Computed values

Compound & Space group & System & Theory & Remark & Result \\
\hline
fresnoite-type V$_3$Rb$_2$O$_8$ & - & 300 K & r2SCAN+U & - & Λ$_{median}$ of heat-carrying phonons 1.2 nm; median heat-carrier speed 1.9 km/s; median relaxation time of heat-carrying phonons 0.66 ps \\
hexagonal lithium potassium sulfate & - & - & r²SCAN & - & max. polar LO freq. 1202 1/cm \\
IrTaP$_3$O$_{12}$ & P1 & - & r2SCAN and HSE06 & signs depend on the cell's orientation & piezoelectric stress coefficient e$_{21}$ 0.21 C/m²; piezoelectric stress coefficient e$_{22}$ -0.21 C/m²; piezoelectric stress coefficient e$_{23}$ -0.03 C/m²; piezoelectric stress coefficient e$_{24}$ -0.24 C/m²; piezoelectric stress coefficient e$_{25}$ 0.01 C/m²; piezoelectric stress coefficient e$_{26}$ -0.02 C/m² \\
Zn$_3$Ba$_4$F$_{14}$ & P$\bar{6}$2m & hole transport & HSE06 + SOC & The holes are so heavy that they may hop rather than move in bands, which the calculation assumes & thermoelectric power (TEP) at 600 K with doping of 1e+18 per cubic centimetre 930 μV K⁻¹; thermoelectric power (TEP) at 600 K with doping of 1e+19 per cubic centimetre 731 μV K⁻¹; thermoelectric power (TEP) at 600 K with doping of 1e+20 per cubic centimetre 532 μV K⁻¹; thermoelectric power (TEP) at 600 K with doping of 1e+21 per cubic centimetre 330 μV K⁻¹ \\